Relaxed structures from a DFT study of interstitial B at the C core of the Frank partial of vacancy type in SiC (P63mc)

They can include metastable forms and reference structures, such as a clean host or a free molecule. Learned potentials proposed many of the starting structures, and made any amorphous part.

The defect in the dipole's cell (BC360Si360, charge -3), relaxed in r2SCAN:
721
Lattice="15.9459 -19.0004 0.0069 16.0182 19.0004 0.1043 0 0 12.3107" pbc="T T T"
C 15.936 -9.074 0.031
C 14.192 -6.491 0.047
C 10.711 -3.757 0.048
C 9.031 3.022 0.042
C 19.476 -6.538 0.061
Si 15.976 -5.927 0.06
Si 21.232 -5.852 0.065
C 16.021 -4.058 0.086
C 21.245 -3.993 0.078
Si 17.786 -3.432 0.086
Si 12.538 -3.341 0.089
C 17.857 -1.563 0.106
Si 16.118 -0.934 0.123
Si 21.343 -0.899 0.097
C 16.105 0.931 0.138
C 21.234 0.917 0.129
Si 19.521 1.54 0.122
C 14.289 3.416 0.129
C 19.487 3.414 0.107
Si 10.755 3.816 0.111
Si 21.257 3.957 0.1
Si 16.031 4.055 0.116
C 10.707 5.66 0.092
Si 7.117 5.787 0.051
C 21.279 5.829 0.09
C 16.011 5.931 0.099
Si 12.469 6.402 0.097
Si 17.775 6.561 0.093
C 7.127 7.69 0.054
C 12.474 8.276 0.085
Si 10.664 8.706 0.077
Si 15.996 9.078 0.082
C 10.665 10.584 0.065
C 12.665 -1.512 0.155
Si 10.942 -0.866 0.228
C 11.095 0.928 0.224
Si 9.325 1.229 0.238
Si 14.377 1.552 0.164
Si 6.655 0.342 1.345
C 7.995 -3.407 1.442
C 4.537 -0.362 1.401
C 16.796 -16.756 1.495
C 18.629 -14.196 1.529
C 13.244 -14.041 1.523
Si 15.04 -13.494 1.528
Si 20.414 -13.5 1.548
C 15.049 -11.573 1.55
C 9.735 -11.114 1.532
Si 13.291 -10.831 1.546
C 7.943 -8.417 1.513
Si 11.514 -8.167 1.547
C 6.15 -5.723 1.492
Si 7.96 -5.285 1.477
C 2.632 -2.914 1.47
Si 4.473 -2.305 1.456
Si 0.804 0.317 1.461
C 6.309 2.416 1.486
Si 2.68 2.873 1.488
C 20.404 -11.568 1.571
Si 18.61 -10.989 1.563
C 18.596 -9.089 1.578
C 13.269 -8.939 1.559
C 23.924 -8.724 1.6
Si 16.828 -8.454 1.576
Si 22.116 -8.288 1.592
C 16.839 -6.565 1.596
C 22.114 -6.425 1.603
C 11.517 -6.288 1.563
Si 18.605 -5.929 1.602
Si 13.332 -5.838 1.589
Si 23.864 -5.693 1.605
C 18.637 -4.06 1.62
C 13.386 -3.988 1.626
C 23.838 -3.88 1.608
Si 15.169 -3.416 1.629
Si 20.391 -3.395 1.619
Si 9.841 -3.148 1.617
Si 25.484 -2.946 1.608
C 29.113 -2.931 1.601
C 20.476 -1.543 1.635
Si 24.212 -1.064 1.603
Si 18.721 -0.932 1.645
C 30.909 -0.308 1.587
C 25.293 0.463 1.575
Si 27.191 0.523 1.593
C 27.38 2.517 1.609
Si 29.194 3.018 1.61
C 22.098 3.342 1.639
Si 8.055 3.359 1.608
Si 23.886 3.773 1.614
Si 18.643 4.043 1.646
C 8.035 5.278 1.598
C 23.938 5.63 1.619
C 13.376 5.857 1.64
C 18.641 5.922 1.634
Si 25.759 5.984 1.626
Si 9.781 6.137 1.626
Si 15.131 6.54 1.636
Si 20.422 6.483 1.628
C 9.799 8.016 1.617
Si 7.982 8.402 1.598
C 15.126 8.428 1.624
C 20.418 8.369 1.62
Si 23.994 8.694 1.623
Si 13.335 8.959 1.622
Si 18.658 9.059 1.618
C 13.321 10.855 1.61
C 18.638 10.955 1.606
Si 11.512 11.32 1.605
Si 22.195 11.378 1.61
Si 16.859 11.628 1.608
C 11.495 13.231 1.6
C 16.839 13.548 1.597
Si 13.218 14.1 1.599
Si 18.637 14.163 1.594
Si 14.976 16.756 1.587
C 15.253 -1.552 1.662
Si 13.521 -0.915 1.691
C 8.482 0.792 1.738
C 13.547 0.932 1.717
C 18.665 0.927 1.661
Si 22.191 1.474 1.675
Si 16.942 1.559 1.672
C 11.672 3.351 1.675
C 16.889 3.438 1.656
Si 13.409 4.002 1.664
C 9.96 -1.359 1.762
Si 11.81 1.53 1.758
B 8.583 -0.648 2.126
C 7.174 -0.891 2.812
Si 3.59 0.288 2.931
C 14.054 -16.695 3.041
Si 15.883 -16.105 3.039
C 8.828 -5.997 3.039
Si 5.273 -5.023 3.025
C 5.279 -3.131 2.999
Si 7.1 -2.708 2.97
C 1.726 -0.332 2.99
C 3.595 2.235 3.021
Si 5.405 2.944 3.027
C 15.924 -14.175 3.063
Si 17.722 -13.557 3.071
Si 12.388 -13.308 3.065
C 17.723 -11.634 3.096
C 12.392 -11.391 3.082
Si 15.947 -10.971 3.093
Si 21.264 -10.866 3.12
Si 10.64 -10.589 3.074
C 15.936 -9.074 3.109
C 21.25 -8.98 3.127
C 10.603 -8.699 3.082
Si 14.177 -8.371 3.104
Si 19.471 -8.424 3.122
Si 24.799 -8.019 3.142
Si 8.844 -7.886 3.055
C 14.192 -6.493 3.125
C 19.476 -6.539 3.139
C 24.8 -6.153 3.144
Si 15.976 -5.927 3.137
Si 21.233 -5.852 3.143
Si 10.658 -5.621 3.116
Si 26.519 -5.241 3.146
Si 22.986 -3.3 3.148
C 26.488 -3.319 3.146
Si 28.16 -2.319 3.14
C 23.144 -1.416 3.147
C 28.084 -0.272 3.132
Si 29.968 0.35 3.13
Si 24.454 1.255 3.105
C 24.714 3.093 3.148
C 5.385 4.911 3.087
Si 7.119 5.782 3.132
C 7.128 7.688 3.136
C 10.665 10.583 3.145
Si 14.176 11.561 3.148
Si 19.525 11.552 3.148
C 14.147 13.498 3.14
C 19.497 13.454 3.136
Si 15.928 14.186 3.136
C 15.905 16.112 3.126
Si 17.73 16.743 3.109
C 16.02 -4.058 3.162
C 21.246 -3.993 3.155
C 10.709 -3.776 3.172
Si 17.786 -3.432 3.162
Si 12.53 -3.345 3.172
C 17.855 -1.563 3.183
C 12.645 -1.51 3.232
Si 16.116 -0.933 3.198
Si 21.343 -0.899 3.174
C 16.101 0.931 3.215
C 21.234 0.918 3.207
Si 19.521 1.54 3.199
Si 14.37 1.552 3.239
C 9.024 3.062 3.215
Si 26.547 3.31 3.152
C 14.288 3.415 3.206
C 19.487 3.414 3.185
Si 10.749 3.821 3.211
Si 21.257 3.957 3.178
Si 16.03 4.055 3.193
C 26.613 5.241 3.164
C 10.706 5.664 3.175
C 21.279 5.829 3.169
C 16.01 5.931 3.178
Si 23.08 6.302 3.16
Si 12.468 6.403 3.177
Si 17.775 6.56 3.172
C 23.077 8.181 3.162
C 12.475 8.277 3.163
C 17.769 8.454 3.161
Si 10.663 8.705 3.156
Si 21.321 8.926 3.16
Si 15.995 9.076 3.161
C 21.297 10.815 3.152
C 15.974 10.978 3.15
Si 10.919 -0.874 3.278
C 10.961 0.921 3.293
Si 9.149 1.234 3.363
Si 6.334 0.088 4.297
C 7.985 -3.404 4.533
C 2.613 -2.928 4.55
Si 4.439 -2.359 4.517
C 4.478 -0.403 4.455
Si 0.797 0.316 4.536
C 6.364 2.3 4.538
C 16.792 -16.757 4.573
C 18.626 -14.198 4.607
C 13.244 -14.041 4.601
Si 15.039 -13.494 4.606
Si 20.411 -13.5 4.628
C 15.049 -11.573 4.627
C 9.735 -11.115 4.611
Si 18.609 -10.989 4.641
Si 13.291 -10.832 4.624
C 13.27 -8.94 4.638
C 7.943 -8.417 4.596
Si 11.516 -8.17 4.63
C 6.153 -5.721 4.571
Si 7.966 -5.285 4.57
Si 2.675 2.871 4.56
C 20.403 -11.569 4.654
C 18.596 -9.089 4.656
C 23.925 -8.726 4.679
Si 16.828 -8.454 4.653
Si 22.117 -8.288 4.67
C 16.839 -6.565 4.673
C 22.115 -6.425 4.681
C 11.523 -6.295 4.65
Si 18.605 -5.929 4.679
Si 13.335 -5.839 4.667
Si 23.864 -5.693 4.683
C 18.638 -4.06 4.697
C 13.389 -3.987 4.703
C 23.838 -3.88 4.686
Si 15.171 -3.417 4.706
Si 20.391 -3.395 4.697
Si 9.795 -3.037 4.685
Si 25.484 -2.946 4.686
C 29.112 -2.931 4.679
C 15.252 -1.552 4.735
C 20.476 -1.543 4.712
Si 24.212 -1.064 4.68
Si 18.72 -0.932 4.721
C 30.905 -0.309 4.665
C 25.293 0.463 4.653
Si 27.191 0.523 4.67
C 18.665 0.927 4.738
Si 16.941 1.56 4.747
C 27.38 2.517 4.687
Si 29.194 3.018 4.688
C 11.677 3.331 4.749
C 22.099 3.342 4.717
Si 8.034 3.375 4.708
C 16.889 3.438 4.732
Si 23.886 3.772 4.692
Si 13.408 3.995 4.742
Si 18.643 4.043 4.723
C 8.019 5.28 4.698
C 23.939 5.63 4.697
C 13.373 5.85 4.718
C 18.64 5.922 4.712
Si 25.759 5.983 4.705
Si 9.777 6.13 4.71
Si 15.128 6.538 4.715
Si 20.422 6.483 4.708
C 9.798 8.01 4.699
Si 7.981 8.399 4.679
C 15.124 8.425 4.703
C 20.417 8.369 4.701
Si 23.994 8.694 4.703
Si 13.333 8.955 4.701
Si 18.657 9.058 4.701
C 13.321 10.852 4.69
C 18.637 10.953 4.694
Si 11.511 11.319 4.684
Si 22.196 11.378 4.692
Si 16.856 11.624 4.689
C 11.495 13.23 4.679
C 16.833 13.543 4.679
Si 13.217 14.099 4.678
Si 18.628 14.15 4.67
Si 14.974 16.755 4.665
Si 13.52 -0.916 4.761
C 13.526 0.928 4.778
Si 11.781 1.507 4.818
Si 22.192 1.474 4.753
C 9.913 -1.185 4.857
C 8.741 -0.071 5.094
C 7.288 -0.584 5.713
Si 7.18 -2.544 6.005
Si 3.571 0.286 6.018
C 14.053 -16.695 6.119
Si 15.882 -16.105 6.117
C 15.923 -14.175 6.141
Si 17.719 -13.558 6.148
Si 12.388 -13.307 6.143
Si 8.848 -7.88 6.135
C 8.834 -5.986 6.12
Si 5.311 -4.974 6.101
C 5.343 -3.031 6.071
C 1.724 -0.334 6.065
C 3.599 2.228 6.089
Si 5.419 2.902 6.094
C 17.721 -11.635 6.174
C 12.391 -11.391 6.16
Si 15.946 -10.971 6.17
Si 21.262 -10.865 6.198
Si 10.639 -10.589 6.153
C 15.937 -9.074 6.187
C 21.25 -8.979 6.205
C 10.602 -8.698 6.162
Si 14.178 -8.37 6.182
Si 19.471 -8.423 6.2
Si 24.8 -8.019 6.22
C 14.194 -6.491 6.203
C 19.476 -6.539 6.216
C 24.8 -6.154 6.221
Si 15.978 -5.927 6.214
Si 21.233 -5.852 6.221
Si 10.657 -5.588 6.18
Si 26.519 -5.241 6.224
C 16.022 -4.058 6.239
C 21.246 -3.993 6.233
C 10.7 -3.72 6.222
Si 17.787 -3.432 6.239
Si 12.537 -3.339 6.244
Si 22.986 -3.3 6.225
C 26.488 -3.319 6.224
Si 28.16 -2.319 6.218
C 23.144 -1.416 6.225
C 28.084 -0.272 6.211
Si 29.968 0.35 6.209
Si 24.455 1.255 6.183
C 24.714 3.093 6.226
Si 26.546 3.31 6.23
C 5.388 4.883 6.156
C 26.612 5.241 6.242
Si 7.111 5.782 6.219
C 21.279 5.829 6.247
Si 23.08 6.303 6.239
C 7.124 7.686 6.219
C 23.077 8.182 6.241
C 12.469 8.265 6.241
C 17.768 8.453 6.242
Si 10.662 8.702 6.235
Si 21.322 8.93 6.24
Si 15.994 9.075 6.24
C 10.665 10.581 6.223
C 21.301 10.821 6.234
C 15.974 10.978 6.23
Si 14.176 11.56 6.227
Si 19.538 11.567 6.227
C 14.147 13.497 6.219
C 19.524 13.488 6.213
Si 15.927 14.186 6.216
C 15.904 16.112 6.206
Si 17.726 16.741 6.19
C 17.855 -1.563 6.258
C 12.67 -1.511 6.31
Si 16.116 -0.933 6.272
Si 21.343 -0.899 6.251
C 16.095 0.931 6.285
C 21.235 0.917 6.284
Si 19.522 1.54 6.275
Si 14.362 1.55 6.308
C 8.987 2.889 6.257
C 14.288 3.413 6.282
C 19.487 3.414 6.262
Si 10.732 3.759 6.279
Si 21.258 3.957 6.256
Si 16.03 4.053 6.27
C 10.69 5.621 6.251
C 16.01 5.929 6.255
Si 12.46 6.386 6.254
Si 17.774 6.56 6.251
Si 10.957 -0.867 6.359
C 11.022 0.925 6.401
Si 9.202 1.037 6.51
Si 6.362 0.222 7.387
C 4.5 -0.366 7.526
C 16.796 -16.757 7.649
C 6.165 -5.694 7.648
Si 7.971 -5.244 7.636
C 7.999 -3.338 7.588
C 2.632 -2.911 7.625
Si 4.462 -2.317 7.598
Si 0.8 0.317 7.617
C 6.357 2.293 7.634
Si 2.678 2.871 7.639
C 18.625 -14.201 7.682
C 13.244 -14.041 7.679
Si 15.038 -13.494 7.684
Si 20.41 -13.512 7.701
C 15.048 -11.572 7.705
C 20.402 -11.577 7.726
C 9.734 -11.114 7.689
Si 18.609 -10.991 7.718
Si 13.29 -10.829 7.701
C 18.597 -9.09 7.734
C 13.268 -8.935 7.715
Si 16.829 -8.454 7.731
C 7.944 -8.41 7.673
Si 22.118 -8.288 7.747
Si 11.514 -8.159 7.703
C 11.518 -6.275 7.718
Si 13.335 -5.835 7.743
C 30.908 -0.308 7.744
C 25.293 0.463 7.731
Si 27.191 0.523 7.749
Si 18.641 14.165 7.748
Si 14.975 16.756 7.745
C 23.926 -8.726 7.756
C 16.841 -6.565 7.75
C 22.115 -6.425 7.758
Si 18.606 -5.928 7.757
Si 23.864 -5.693 7.76
C 18.638 -4.06 7.775
C 13.39 -3.985 7.778
C 23.838 -3.88 7.764
Si 15.174 -3.416 7.782
Si 20.391 -3.395 7.774
Si 9.815 -3.015 7.765
Si 25.484 -2.946 7.763
C 29.113 -2.931 7.758
C 15.262 -1.553 7.814
C 20.476 -1.543 7.789
Si 24.212 -1.064 7.758
Si 13.536 -0.914 7.843
Si 18.72 -0.933 7.797
C 18.665 0.927 7.812
Si 22.191 1.473 7.831
Si 16.942 1.559 7.82
C 27.38 2.517 7.765
Si 29.193 3.018 7.766
Si 8.038 3.326 7.77
C 11.677 3.332 7.827
C 22.098 3.341 7.794
C 16.89 3.437 7.808
Si 23.886 3.772 7.77
Si 13.409 3.995 7.818
Si 18.644 4.043 7.8
C 8.029 5.243 7.761
C 23.938 5.63 7.775
C 13.372 5.848 7.796
C 18.641 5.922 7.79
Si 25.758 5.984 7.782
Si 9.778 6.115 7.784
Si 15.128 6.537 7.792
Si 20.422 6.484 7.785
C 9.798 8 7.773
Si 7.982 8.401 7.754
C 15.123 8.425 7.781
C 20.417 8.372 7.779
Si 23.994 8.698 7.781
Si 13.331 8.951 7.778
Si 18.659 9.064 7.777
C 13.32 10.85 7.767
C 18.642 10.964 7.768
Si 11.511 11.318 7.761
Si 22.203 11.394 7.768
Si 16.86 11.629 7.766
C 11.495 13.23 7.757
C 16.843 13.551 7.755
Si 13.217 14.1 7.756
C 9.946 -1.177 7.938
C 13.55 0.929 7.863
Si 11.814 1.514 7.914
C 8.761 -0.069 8.182
C 7.291 -0.566 8.77
C 5.352 -3.013 9.148
Si 7.186 -2.517 9.079
C 1.735 -0.328 9.144
Si 3.585 0.3 9.107
C 14.054 -16.695 9.196
Si 15.883 -16.105 9.195
C 15.923 -14.175 9.218
Si 17.72 -13.558 9.226
Si 12.388 -13.306 9.221
C 12.391 -11.389 9.237
Si 15.946 -10.971 9.247
Si 10.638 -10.586 9.228
C 10.601 -8.693 9.235
Si 8.847 -7.869 9.209
C 8.833 -5.968 9.191
Si 5.317 -4.959 9.181
C 3.601 2.237 9.171
Si 5.417 2.915 9.189
C 5.387 4.888 9.231
C 17.721 -11.635 9.25
Si 21.262 -10.865 9.27
C 15.937 -9.074 9.264
C 21.25 -8.979 9.28
Si 14.178 -8.369 9.259
Si 19.471 -8.423 9.277
Si 24.8 -8.018 9.297
C 14.194 -6.491 9.279
C 19.476 -6.538 9.294
C 24.8 -6.153 9.299
Si 15.978 -5.927 9.291
Si 21.233 -5.852 9.298
Si 10.659 -5.581 9.256
Si 26.519 -5.241 9.301
C 16.023 -4.058 9.317
C 21.245 -3.993 9.31
C 10.706 -3.713 9.299
Si 17.788 -3.432 9.317
Si 12.543 -3.336 9.322
Si 22.986 -3.3 9.303
C 26.488 -3.319 9.301
Si 28.16 -2.318 9.296
C 17.859 -1.564 9.337
C 23.143 -1.416 9.303
Si 21.342 -0.899 9.329
C 28.085 -0.272 9.288
Si 29.97 0.351 9.287
Si 24.454 1.255 9.26
C 8.992 2.887 9.328
C 24.714 3.093 9.303
Si 26.546 3.31 9.307
C 19.486 3.414 9.34
Si 21.257 3.957 9.333
Si 16.034 4.055 9.347
C 26.612 5.241 9.319
C 10.692 5.622 9.329
Si 7.113 5.782 9.28
C 21.279 5.829 9.324
C 16.012 5.93 9.332
Si 23.079 6.303 9.315
Si 12.461 6.387 9.331
Si 17.776 6.562 9.327
C 7.125 7.686 9.284
C 23.076 8.183 9.317
C 12.469 8.266 9.319
C 17.769 8.456 9.317
Si 10.662 8.702 9.309
Si 21.323 8.935 9.315
Si 15.995 9.078 9.316
C 10.665 10.581 9.299
C 21.304 10.829 9.308
C 15.976 10.981 9.306
Si 14.177 11.561 9.303
Si 19.541 11.575 9.304
C 14.15 13.499 9.295
C 19.531 13.497 9.29
Si 15.932 14.189 9.293
C 15.911 16.116 9.282
Si 17.737 16.748 9.27
C 12.684 -1.51 9.388
Si 10.978 -0.86 9.445
Si 16.121 -0.934 9.353
C 16.111 0.93 9.363
C 21.233 0.917 9.361
Si 19.52 1.539 9.353
Si 14.386 1.552 9.386
C 14.293 3.414 9.357
Si 10.737 3.76 9.358
C 11.04 0.932 9.484
Si 9.216 1.038 9.597
Si 6.38 0.23 10.501
C 4.517 -0.359 10.612
C 16.796 -16.755 10.727
C 7.944 -8.41 10.745
C 6.166 -5.691 10.726
Si 7.973 -5.241 10.714
C 8.002 -3.334 10.663
C 2.639 -2.906 10.704
Si 4.473 -2.307 10.684
Si 0.808 0.319 10.699
C 6.365 2.319 10.725
Si 2.677 2.872 10.722
C 18.627 -14.197 10.76
C 13.244 -14.041 10.756
Si 15.039 -13.494 10.762
Si 20.41 -13.498 10.776
C 15.049 -11.572 10.782
C 20.402 -11.568 10.799
C 9.734 -11.113 10.765
Si 18.609 -10.988 10.794
Si 13.291 -10.83 10.779
C 18.596 -9.088 10.811
C 13.269 -8.938 10.792
C 23.925 -8.725 10.832
Si 16.828 -8.453 10.808
Si 22.117 -8.288 10.825
Si 11.515 -8.165 10.777
C 16.839 -6.565 10.828
C 22.114 -6.425 10.836
C 11.522 -6.286 10.788
Si 18.605 -5.929 10.835
Si 13.336 -5.836 10.82
Si 23.864 -5.693 10.838
C 23.838 -3.88 10.841
Si 9.815 -3.012 10.844
Si 25.483 -2.946 10.841
C 29.114 -2.93 10.834
Si 24.212 -1.064 10.836
C 30.912 -0.307 10.821
C 25.293 0.463 10.808
Si 27.191 0.523 10.826
C 27.381 2.518 10.843
Si 29.194 3.019 10.844
Si 8.044 3.38 10.828
Si 23.886 3.772 10.847
C 8.022 5.278 10.822
C 9.798 8.01 10.847
Si 7.981 8.401 10.829
C 13.321 10.853 10.842
C 18.643 10.966 10.844
Si 11.512 11.319 10.837
Si 22.203 11.397 10.845
Si 16.862 11.632 10.842
C 11.496 13.231 10.833
C 16.845 13.553 10.832
Si 13.218 14.1 10.833
Si 18.644 14.17 10.828
Si 14.978 16.757 10.822
C 18.637 -4.06 10.853
C 13.392 -3.986 10.856
Si 15.175 -3.417 10.861
Si 20.391 -3.395 10.852
C 15.264 -1.554 10.894
C 20.476 -1.543 10.868
Si 13.537 -0.915 10.928
Si 18.721 -0.933 10.877
C 13.579 0.928 10.934
C 18.666 0.926 10.893
Si 22.19 1.473 10.908
Si 16.942 1.559 10.903
C 11.692 3.338 10.904
C 22.098 3.341 10.872
C 16.889 3.437 10.888
Si 13.418 4.001 10.894
Si 18.644 4.043 10.879
C 23.939 5.63 10.852
C 13.377 5.854 10.873
C 18.641 5.922 10.867
Si 25.758 5.985 10.859
Si 9.779 6.13 10.857
Si 15.131 6.54 10.868
Si 20.422 6.484 10.861
C 15.125 8.427 10.857
C 20.417 8.371 10.853
Si 23.994 8.699 10.855
Si 13.333 8.955 10.854
Si 18.659 9.065 10.853
C 9.954 -1.169 11.011
Si 11.856 1.518 10.983
C 8.78 -0.046 11.262
C 7.341 -0.56 11.861
C 5.359 -3.013 12.231
Si 7.196 -2.52 12.169
C 1.742 -0.327 12.224
Si 3.619 0.297 12.211
C 3.598 2.24 12.249
C 14.055 -16.694 12.274
Si 15.884 -16.104 12.273
C 15.924 -14.174 12.296
Si 17.722 -13.557 12.304
Si 12.388 -13.307 12.298
C 17.723 -11.633 12.328
C 12.391 -11.391 12.314
Si 15.947 -10.971 12.325
Si 21.263 -10.864 12.349
Si 10.64 -10.588 12.306
C 10.603 -8.696 12.312
Si 14.177 -8.37 12.337
Si 8.846 -7.88 12.284
C 8.832 -5.989 12.263
Si 10.66 -5.609 12.323
Si 5.317 -4.96 12.262
Si 24.455 1.255 12.338
Si 5.4 2.946 12.271
C 5.385 4.915 12.301
Si 17.739 16.75 12.349
C 21.249 -8.979 12.359
Si 19.47 -8.423 12.355
Si 24.799 -8.018 12.375
C 24.8 -6.153 12.376
Si 26.519 -5.241 12.379
Si 22.986 -3.3 12.381
C 26.489 -3.319 12.378
Si 28.161 -2.319 12.373
C 23.144 -1.416 12.381
C 28.085 -0.272 12.365
Si 29.97 0.35 12.364
C 24.714 3.093 12.381
Si 26.547 3.31 12.385
C 26.613 5.241 12.397
Si 23.08 6.303 12.392
C 23.077 8.182 12.393
C 17.768 8.454 12.392
Si 21.322 8.93 12.39
C 21.301 10.821 12.38
C 15.975 10.981 12.382
Si 14.177 11.562 12.38
Si 19.54 11.572 12.381
C 14.149 13.5 12.372
C 19.53 13.495 12.368
Si 15.931 14.19 12.369
C 15.91 16.116 12.359
